First-principles data

compound, system, method, remark, initial-state contribution to the Zn 1s binding energy shift from the average over Zn atoms in the defect-free film [eV], "Zn 1s binding energy shift without final-state effects, relative to the same atom in the absence of the defect [eV]"
am-InGaZnO4, "Zn atom (bonded to 4 O; 3.83 Å from the defect) at an O vacancy (charge +2; the missing O was bonded to 1 In, 1 Ga and 2 Zn; nearest metals Zn at 1.9 Å, Ga at 2.1 Å, Zn at 2.5 Å, In at 3.0 Å and Ga at 3.1 Å)", r2SCAN, "not checked against measurements; a learned potential made the glass; without the cell's charged background, about 0.2 eV higher per unit of positive charge; with the core hole its sign may differ", -0.24, -0.29